{"compound": "amorphous Ga-Zn-O with Ga:Zn = 2:1", "system": "O atom (bonded to 2 Ga and 1 Zn; 3.85 Å from the defect) (the higher in coupling of 2 such) at interstitial H (charge +1; as a hydroxyl; nearest metals Zn at 2.4 Å, Zn at 2.5 Å, Ga at 2.6 Å, Zn at 2.7 Å and Ga at 3.0 Å)", "method": "LAK on r2SCAN geometries", "remark": "such values missed their lab check; a learned potential made the glass; includes a lasting rearrangement of the glass", "¹⁷O quadrupole coupling C_Q (eQV_zz/h) [MHz]": 5.00}
{"compound": "amorphous In-Ga oxide (In:Ga = 1:5)", "system": "O atom (bonded to 1 In and 2 Ga at 1.80 to 2.18 Å), defect-free, quenched sample 8", "method": "DFT-r2SCAN", "remark": "such values missed their lab check; a learned potential made the glass; the sign means little, as η is near 1", "¹⁷O quadrupole coupling C_Q (eQV_zz/h) [MHz]": 3.99, "EFG asymmetry parameter η": 0.90}
{"compound": "amorphous In-Ga-O with In:Ga = 1:2", "system": "O atom (bonded to 1 In and 2 Ga; 3.34 Å from the defect) at an O vacancy holding two H (charge +2; as one H on metal and a hydroxyl; the missing O was bonded to 3 Ga; nearest metals Ga at 1.8 Å, Ga at 2.3 Å, Ga at 2.7 Å, Ga at 3.0 Å and Ga at 3.0 Å)", "method": "DFT-r2SCAN", "remark": "such values missed their lab check; a learned potential made the glass", "¹⁷O quadrupole coupling C_Q (eQV_zz/h) [MHz]": 5.25, "EFG asymmetry parameter η": 0.60}
{"compound": "amorphous multicomponent oxide with In, Ga and Zn cations in a mole ratio of 3:2:1", "system": "O atom (bonded to 1 In and 2 Ga; 3.27 Å from the defect) at interstitial H (charge -1; as a hydroxyl; nearest metals Ga at 2.3 Å, Zn at 2.6 Å, In at 2.7 Å, Ga at 2.7 Å and Ga at 3.0 Å)", "method": "HSE06 on r2SCAN geometries", "remark": "such values missed their lab check; a learned potential made the glass; it may ionize in a larger cell; metals trap two of the electrons, and in HSE06 such forms are almost never as stable as charge +1", "¹⁷O quadrupole coupling C_Q (eQV_zz/h) [MHz]": 5.40}